Ni4Fe (R-3m, rhombohedral), Cu-on-Ni substitution (next to 3 Fe and 9 Ni), site fraction 1/28 / GGA-PBEsol / substitution energy 0.3 eV
PdPt5 (P4/mmm, tetragonal), (110) surface plane, 7.8 Å thick film / HSE (remark: doubtful: it includes the strain energy of another functional's geometry) / surface energy 1.9 J/m2
BaKSb (P63/mmc, hexagonal), (11-20) surface plane, 11.9 Å thick film / LDA / electron affinity 2.7 eV
RuCu3Al4 (P4/mmm), neutral Cu vacancy (site 2 of 3), 32-atom cell, from the pure elements / rev-vdW-DF2 (remark: doubtful: it includes the strain energy of another functional's geometry) / formation energy 0.2 eV
Nb2O5 (niobia) (P-1, triclinic), Sn-on-Nb substitution, site fraction 1/8 / GGA-PBEsol (remark: doubtful: it relaxed to a cell whose proportions differ from the given one's by over 8%) / calculated widest gap near the Fermi level 2.117 eV / calculated gap between filled and empty levels 0.000 eV; vs measured: undoped Nb2O5 (amorphous): band gap = 3.4 eV
Al2AgTe4 (P-42m, tetragonal), neutral Ag vacancy, supercell size: 28 atoms, reference: pure elements / HSE (remark: doubtful: it includes the strain energy of another functional's geometry) / formation energy -0.7 eV
Pt4YGe (Pmma, orthorhombic) / r²SCAN / formation energy -0.8 eV/atom
La2Rh2Pd (P4/mbm), (101) surface, 6.9 Å film / optB88-vdW / density of states within about 0.2 eV of the Fermi level 0.379 states/eV per atom
Sn2InAg (P4/mmm, tetragonal), (110) surface plane, 4.7 Å thick film / GGA-PBEsol / surface energy 0.6 J/m2
Mo2V3 (R-3m, rhombohedral), (11-20) surface plane, 8.5 Å thick film / r²SCAN+SOC / surface energy 2.9 J/m2
AlIn4ScN6 (C2, monoclinic) / DD-r²SCANH / calculated widest gap near the Fermi level 2.387 eV / calculated gap between filled and empty levels 2.387 eV
HfLaBa2O6 (C2/m, monoclinic), neutral Hf antisite on the Ba site, periodic cell with 30 atoms / HSE / density of states within about 0.4 eV of the Fermi level 0.493 states/eV per atom
rhombohedral perovskite CuLaO3, Ta-on-Cu substitution, site fraction 1/8 / r²SCAN / substitution energy -8.4 eV
ZnCu2PdY4, (11-20)-oriented film, ≈7-Å-thick layer, film plane {110} in the underlying cubic frame, outermost Cu exchanged for Au / GGA-PBEsol / density of states within about 0.2 eV of the Fermi level 0.847 states/eV per atom
CuPd6Ba2P (R-3m, rhombohedral) / HSE / density of states within about 0.4 eV of the Fermi level 0.249 states/eV per atom
VZrHfN3 (Imm2, orthorhombic) / PBEsol+DMFT / largest lasting moment of a d shell in the paramagnet 2.019 μB / largest instantaneous moment of a d shell 2.458 μB
Pt4Rh4V (I4/mmm, tetragonal) / PET-MAD-S 1.6 (machine-learned potential) / formation energy -0.3 eV/atom
Pd4Sr2PSb3 (P-4m2, tetragonal), Bi-on-Sb substitution (4-fold site), site fraction 1/12 / OFR2 (remark: doubtful: it includes the strain energy of another functional's geometry) / substitution energy 0.6 eV
La2Pd6BSn (C2/m, monoclinic) / r²SCAN / density of states within about 0.4 eV of the Fermi level 0.463 states/eV per atom
Ni3Ca2O8 (C2/m, monoclinic), (110) surface plane, 15.0 Å thick film / HSE / calculated band gap 2.1 eV
Y2PtAs2 (P63mc) / r²SCAN / bulk modulus 101 GPa
HfLa2MgO6 (R-3, rhombohedral), (11-20) surface plane, 8.6 Å thick film / HISS / ionization energy 7.2 eV
Sn6SiGe3 (R3m, rhombohedral) / PET-OMAD-S (machine-learned potential) / elastic constant C44 18.43 GPa / highest zone-centre vibration of the computed cell 348.7 cm⁻¹ / energy of mixing from Sn3Ge2 and Sn3Si2 in the R3m structure -0.374 meV/atom / Poisson's ratio (Hill average) 0.301 / Vickers hardness (empirical estimate) 3.284 GPa / longitudinal speed of sound in a polycrystal 3.759 km/s
Ga9Cd2ZnLa3 (F222, orthorhombic) / BEEF-vdW / density of states within about 0.4 eV of the Fermi level 0.405 states/eV per atom / energy of mixing from LaZnGa3 and LaCdGa3 in the I-4m2 structure 1.004 meV/atom
MnSrSb2 (P4/nmm, tetragonal), (100) surface plane, 8.7 Å thick film / HSE (remark: not the ground state) / net magnetic moment 1.0 μB/atom
IrO2 (P42/mnm) / LDA (remark: doubtful: it includes the strain energy of another functional's geometry) / formation energy -1.2 eV/atom; vs measured: formation enthalpy = -241.5 kJ/mol, or -0.8343 eV/atom (298 K)
RhLiSe2 (P-3m1, trigonal) / PET-MAD-S 1.6 (machine-learned potential) / lowest optical phonon at the zone centre (negative if imaginary) 179.1 cm⁻¹
Ga4NP2Sb (Pmm2, orthorhombic), neutral Ga vacancy (next to 4 P), supercell size: 32 atoms, reference: pure elements / GGA-PBEsol / formation energy 2.4 eV
full-Heusler SnPd2Mn, (110) surface plane, 4.5 Å thick film / r²SCAN / mean distance to the nearest neighbour 2.662 Å / distance between the film's outermost nuclei 2.472 Å / shortest distance between two atoms 2.638 Å
Al5Rh2 (P63/mmc, hexagonal), Ga-on-Al substitution (next to 6 Al and 6 Rh), site fraction 1/20 / mBEEF / substitution energy 0.6 eV
Sc3Ru2Al (P4/mmm) / GGA-PBEsol / volume 17 Å³/atom
Mg4SeSTe2 (I-4) / LDA / hole mass (harmonic mean over directions) 0.617 m_e